Computed values

## Ge(001)-(2×1):H surface, apart from the reacting sites, reaction SiH3CH3(g) → SiH3* + CH3* (dissociative adsorption; SiH3 goes to the Sn atom and CH3 to the Ge atom) at neighbouring atoms of two dimers in one row (bare Ge and bare Sn), surface supercell of 2.56 nm²
r2SCAN+rVV10 results
length of the new Si-Sn bond in the product: 2.58 Å
length of the new C-Ge bond in the product: 1.97 Å